Er3CuSnS7 [P63, no. 173]; DFT-r2SCAN; number of 3p electrons per sulfur atom in filled states 4.7; normalized first moment of the occupied S 3p projected density of states about the VBM -2.73 eV
Cu5ZnGa2 [P4/mmm, no. 123]; DFT-r2SCAN; number of 3d electrons per copper atom in filled states 9.8; copper 3d band centre (filled states only, Fermi level at zero) -3.56 eV; number of 3d electrons per zinc atom in filled states 10; zinc 3d band centre (filled states only, Fermi level at zero) -8.04 eV; number of 4s electrons per gallium atom in filled states 1.4; gallium 4s band centre (filled states only, Fermi level at zero) -7.47 eV
C9H11N3O2 [Cc, no. 9]; r2SCAN+rVV10; number of 2p electrons per nitrogen atom in filled states 3.3; normalized first moment of the occupied N 2p projected density of states about the VBM -5.03 eV
TiTaMo [Cm, no. 8]; DFT-r2SCAN; number of 3d electrons per titanium atom in filled states 2.8; titanium 3d band centre (filled states only, Fermi level at zero) -1.45 eV; number of 5d electrons per tantalum atom in filled states 4.0; tantalum 5d band centre (filled states only, Fermi level at zero) -1.94 eV; number of 4d electrons per molybdenum atom in filled states 5.4; molybdenum 4d band centre (filled states only, Fermi level at zero) -1.98 eV
C15H14BrNO [P-1, no. 2]; r2SCAN+rVV10; number of 2p electrons per carbon atom in filled states 2.8; normalized first moment of the occupied C 2p projected density of states about the VBM -4.91 eV; number of 1s electrons per hydrogen atom in filled states 0.7; normalized first moment of the occupied H 1s projected density of states about the VBM -5.62 eV; number of 2p electrons per oxygen atom in filled states 4.4; normalized first moment of the occupied O 2p projected density of states about the VBM -4.60 eV
Y3Sc3IrTe2 [P-62m, no. 189]; DFT-r2SCAN; number of 5s electrons per tellurium atom in filled states 1.6; tellurium 5s band centre (filled states only, Fermi level at zero) -12.82 eV; number of 5p electrons per tellurium atom in filled states 4.5; tellurium 5p band centre (filled states only, Fermi level at zero) -4.64 eV
Pd3Ag2Al [Cmmm, no. 65]; DFT-r2SCAN; number of 4d electrons per palladium atom in filled states 9.4; palladium 4d band centre (filled states only, Fermi level at zero) -2.89 eV; number of 4d electrons per silver atom in filled states 9.8; silver 4d band centre (filled states only, Fermi level at zero) -4.49 eV; number of 3p electrons per aluminum atom in filled states 2.1; aluminum 3p band centre (filled states only, Fermi level at zero) -4.10 eV
GaZrBr5 [C2/c, no. 15]; r2SCAN+rVV10; number of 4s electrons per gallium atom in filled states 1.9; normalized first moment of the occupied Ga 4s projected density of states about the VBM -2.90 eV; number of 4p electrons per gallium atom in filled states 0.9; number of 4d electrons per zirconium atom in filled states 2.5; number of 4p electrons per bromine atom in filled states 5.3; normalized first moment of the occupied Br 4p projected density of states about the VBM -2.26 eV
Zr2Fe2Ge2C [C2/m, no. 12]; DFT-r2SCAN; number of 4d electrons per zirconium atom in filled states 3.1; zirconium 4d band centre (filled states only, Fermi level at zero) -2.91 eV; number of 3d electrons per iron atom in filled states 6.7; iron 3d band centre (filled states only, Fermi level at zero) -3.20 eV; number of 4s electrons per germanium atom in filled states 1.3; germanium 4s band centre (filled states only, Fermi level at zero) -9.86 eV
LaAg4Al [Cmmm, no. 65]; DFT-r2SCAN; number of 3p electrons per aluminum atom in filled states 2.7; aluminum 3p band centre (filled states only, Fermi level at zero) -2.67 eV
Co2PdSn4 [R-3m, no. 166]; DFT-r2SCAN; number of 5p electrons per tin atom in filled states 2.6; tin 5p band centre (filled states only, Fermi level at zero) -3.41 eV
Fe4Co8Al3Si [R-3m, no. 166]; DFT-r2SCAN; number of 3d electrons per iron atom in filled states 6.6; iron 3d band centre (filled states only, Fermi level at zero) -3.36 eV; number of 3d electrons per cobalt atom in filled states 7.9; cobalt 3d band centre (filled states only, Fermi level at zero) -2.27 eV; number of 3p electrons per aluminum atom in filled states 2.7; aluminum 3p band centre (filled states only, Fermi level at zero) -3.94 eV
Ga2MoO4(SeO3)2 [Pnma]; DFT-r2SCAN; number of 4p electrons per selenium atom in filled states 2.1; normalized first moment of the occupied Se 4p projected density of states about the VBM -4.64 eV; number of 2p electrons per oxygen atom in filled states 4.8; normalized first moment of the occupied O 2p projected density of states about the VBM -2.47 eV
YAg(SO4)2 [P21/m, no. 11]; DFT-r2SCAN; number of 4d electrons per silver atom in filled states 9.9; normalized first moment of the occupied Ag 4d projected density of states about the VBM -1.22 eV; number of 4d electrons per yttrium atom in filled states 1.1; normalized first moment of the occupied Y 4d projected density of states about the VBM -5.60 eV; number of 3p electrons per sulfur atom in filled states 1.2; normalized first moment of the occupied S 3p projected density of states about the VBM -7.81 eV
GdTi6Sn4 [R-3m, no. 166]; DFT-r2SCAN; number of 5s electrons per tin atom in filled states 1.4; tin 5s band centre (filled states only, Fermi level at zero) -7.89 eV; number of 5p electrons per tin atom in filled states 3.1; tin 5p band centre (filled states only, Fermi level at zero) -2.74 eV
Cr3NiN [P21/m, no. 11]; DFT-r2SCAN; number of 3d electrons per chromium atom in filled states 4.9; chromium 3d band centre (filled states only, Fermi level at zero) -2.23 eV; number of 3d electrons per nickel atom in filled states 8.8; nickel 3d band centre (filled states only, Fermi level at zero) -2.18 eV; number of 2p electrons per nitrogen atom in filled states 4.2; nitrogen 2p band centre (filled states only, Fermi level at zero) -5.63 eV